Calculated properties

At the r2SCAN meta-GGA level, the Mg_{Si}-Al_{Si} complex in 4H-SiC (lowest-energy structure taken separately for each charge) (remark: the pair may not be bound; not checked against measurements) shows a lowest principal value of the elastic dipole (positive if it expands the crystal) (charge -2, Fermi level at the valence band top) of 11.5 eV, a middle principal value of the elastic dipole (positive if it expands the crystal) (charge -2, Fermi level at the valence band top) of 16.3 eV and a highest principal value of the elastic dipole (positive if it expands the crystal) (charge -2, Fermi level at the valence band top) of 20.6 eV.